Simulation summary

[Boltzmann equation in PET-MAD, on a structure that the potential relaxed and DFT didn't] tetragonal BaClF (P4/nmm), temperature: 300: share of the lattice thermal conductivity that is tunnelling between modes at 300 K by the Boltzmann equation in a learned potential = 4 %, share of the heat-carrying phonons' scattering that is by four-phonon collisions at 300 K by the Boltzmann equation in a learned potential = 10 %, free path beyond which half of the heat is carried at 300 K by the Boltzmann equation in a learned potential = 12.6 nm
[Boltzmann equation in PET-MAD, on a structure that the potential relaxed and DFT didn't] RbNi2CoO6 (P-31m), temperature: 300: share of the lattice thermal conductivity that is tunnelling between modes at 300 K by the Boltzmann equation in a learned potential = 3 %, share of the heat-carrying phonons' scattering that is by four-phonon collisions at 300 K by the Boltzmann equation in a learned potential = 5 %, free path beyond which half of the heat is carried at 300 K by the Boltzmann equation in a learned potential = 50.2 nm